| crystal | space group | case | theory | remark | result |
|---|---|---|---|---|---|
| Sr2InMnO5 | Ima2 | - | PBE+U | - | net magnetization 0.0 μ_B/atom |
| GaGe2SbTe5 | P3m1 | - | rev-vdW-DF2 | - | a-axis length 4.195 angstrom; cell length c 16.77 angstrom; ρ 6.334 g/cc; mean distance to the closest neighbouring atom 2.928 angstrom |
| MnBiS2Cl | C2/m | +1% (001) biaxial strain | SevenNet-0 (machine-learned potential) | - | total energy per atom referenced to zero strain 0.985 meV/atom; mean in-plane stress (negative in compression) 0.670 GPa |
| RbYOTe | Pmm2 | - | HSE06@PBE | - | theoretical E_gap 0.9 eV |
| RuAgCu | Imm2 | P = 3 GPa | GGA-PBEsol | - | a-axis length 2.578 angstrom; lattice constant b 3.788 angstrom; cell length c 8.428 angstrom; ρ 11.00 g/cc; mean distance to the closest neighbouring atom 2.578 angstrom; average of the 12 shortest interatomic distances from the Ru site 2.688 angstrom |
| SrLaFe2O6 | P4/mmm | spin polarisation off | LDA | doubtful: it includes the strain energy of another functional's geometry | ΔE relative to the FM-initialized calculation 508.2 meV per Fe atom |
| Ca2H3PO6 | P-62m | +3.6% uniaxial strain along [0001], other dimensions held | r²SCAN | doubtful | harmonic mean of the directional hole effective masses 4.637 m_e |
| ordered PtGe0.375Si0.625 | Pm | +0.5% (001) biaxial strain | PET-MAD-S 1.6 (machine-learned potential) | - | atomic volume 16 Å³ per atom |
| ordered Ge1.5SnSi0.5N4 | Pm | - | PET-OMat-S (machine-learned potential) | - | lowest Γ-point phonon frequency excluding acoustic modes (imaginary reported as negative) 83.53 cm^-1 |
| Nb2CO2 | - | sheet | PW91 | - | density of electronic states g(E) within roughly 0.2 eV on either side of the Fermi level 0.200 states/eV per atom |
| Ga5ScN6 | R3 | - | GGA-PBE | - | harmonic mean of the directional hole effective masses 0.550 m_e |
| Li5TaO5 | C2/m | +1.6% uniaxial strain along [100] | GGA-PBE | doubtful | me* 0.98 m_e |